DFT results

A neutral Sn interstitial in ZrTiSnS6 (P3m1) (36-atom cell) was studied in r2SCAN+D3(BJ), where its maximum atomic displacement in the host lattice equals 0.471 Å.
A neutral phosphorus self-interstitial in GaAl6PAs6 (R3m, no. 160) (42-atom cell) was studied in r²SCAN, where its maximum atomic displacement in the host lattice equals 0.810 Å.
A neutral arsenic self-interstitial in InAl7P2As6 (Pm, no. 6) (32-atom cell) was studied in r²SCAN, where its maximum atomic displacement in the host lattice equals 1.160 Å.
Within r2SCAN+D3(BJ), a neutral niobium self-interstitial in TaNb2MoS8 (tantalum niobium molybdenum sulfide) (Pmm2, no. 25) (24-atom cell) is found to have a maximum atomic displacement in the host lattice of 0.149 Å.
A neutral nitrogen self-interstitial in Sc2TiZnN (scandium titanium zinc nitride) (P4/mmm, no. 123) (30-atom cell) was studied in r²SCAN, where its maximum atomic displacement in the host lattice equals 0.211 Å.
A neutral lead self-interstitial in K2PbCr2O8 (potassium lead chromium oxide) (R-3m, no. 166) (26-atom cell) was studied in r²SCAN, where its maximum atomic displacement in the host lattice equals 0.575 Å.
A neutral cadmium self-interstitial in Cd4ZnS4Te (Imm2, no. 44) (30-atom cell) was studied in r²SCAN, where its maximum atomic displacement in the host lattice equals 0.192 Å.
Within r²SCAN, neutral hydrogen in an interstitial position in In3GaN2As2 (Cm, no. 8) (48-atom cell) is found to have a maximum atomic displacement in the host lattice of 0.760 Å.
A neutral gold self-interstitial in Mg3Au12In intermetallic (P4/mmm, no. 123) (32-atom cell) was studied in r²SCAN, where its maximum atomic displacement in the host lattice equals 1.310 Å.
Neutral copper in an interstitial position in Al2NP (P-4m2, no. 115) (32-atom cell) was studied in r²SCAN, where its maximum atomic displacement in the host lattice equals 1.639 Å.
A neutral calcium self-interstitial in Ca5Si2Bi (Fmmm, no. 69) (32-atom cell) was studied in r²SCAN, where its maximum atomic displacement in the host lattice equals 0.595 Å.
Within r²SCAN, neutral copper in an interstitial position in In3Ga5P2As6 (P1, no. 1) (32-atom cell) is found to have a maximum atomic displacement in the host lattice of 0.079 Å.
Within r²SCAN, a neutral oxygen-site vacancy (site 2 of 8) in Sr3CaSn4O12 (strontium calcium tin oxide) (Pm, no. 6) (40-atom cell) is found to have a maximum atomic displacement in the host lattice of 0.100 Å.
Neutral nitrogen in an interstitial position in Nb4AlB (niobium aluminum boride) (P4/mcc, no. 124) (24-atom cell) was studied in r²SCAN, where its maximum atomic displacement in the host lattice equals 0.274 Å.
A neutral selenium self-interstitial in PbCd5Se6 (lead cadmium selenide) (R3, no. 146) (24-atom cell) was studied in HSE, where its maximum atomic displacement in the host lattice equals 1.515 Å.
Neutral lithium in an interstitial position in CsYCdBr6 (cesium yttrium cadmium bromide) (P312, no. 149) (27-atom cell) was studied in r²SCAN, where its maximum atomic displacement in the host lattice equals 0.288 Å.